{"compound": "tetragonal ZrNiSi", "space_group": "P4/nmm, tetragonal", "method": "r2SCAN meta-GGA", "cell parameter a [Å]": 3.768, "lattice constant c [Å]": 6.376, "D_calc [g/cm³]": 6.531, "average nearest-neighbor distance [Å]": 2.493, "minimum atomic pair distance r_min [Å]": 2.365}
{"compound": "IrCoGa2", "space_group": "Fm-3m", "system": "Fe substituting for Ir, 1 in 8", "method": "PBEsol+DMFT", "largest long-lived d-shell local moment in the paramagnetic state [μ_B]": 0.452, "largest instantaneous d-shell moment m_inst [μ_B]": 1.730}
{"compound": "tavorite-type HFeSO5", "space_group": "C2/c, monoclinic", "system": "neutral missing S atom (VS), 32-atom cell", "method": "r²SCAN+rVV10", "remark": "not the ground state", "net spin magnetic moment per cell [μ_B]": 20, "maximum atom-resolved spin moment [μ_B]": 3.992}
{"compound": "tetragonal ZrTiO4(100) slab", "space_group": "P-421m, tetragonal", "system": "11.8 Å film", "method": "DFT-LDA", "ionization potential [eV]": 7.67}
{"compound": "B3Si", "space_group": "Imma", "system": "neutral B interstitial, 32-atom cell, B-rich", "method": "r2SCAN meta-GGA", "energy of formation [eV]": 3.65}
{"compound": "orthorhombic YGa4(100) slab", "space_group": "Imma, orthorhombic", "system": "4.4 Å film", "method": "r2SCAN meta-GGA", "surface energy σ [J/m2]": 0.91}
{"compound": "tetragonal ScCoBN", "space_group": "P4/nmm, tetragonal", "system": "neutral antisite Co on the Sc sublattice (CoSc), 32-atom cell", "method": "DFT (PBEsol)", "density of states within about 0.4 eV of the Fermi energy [states/eV per atom]": 0.451, "DOS spin polarization near EF [%]": -4.42, "maximum atom-resolved spin moment [μ_B]": 2.100}
{"compound": "orthorhombic Pb3O4(100) slab", "space_group": "Pbam, orthorhombic", "system": "10.2 Å film", "method": "HSE06 hybrid DFT", "average nearest-neighbor distance [Å]": 2.197, "distance between the top and bottom atomic planes of the slab [Å]": 9.140, "minimum atomic pair distance r_min [Å]": 2.116}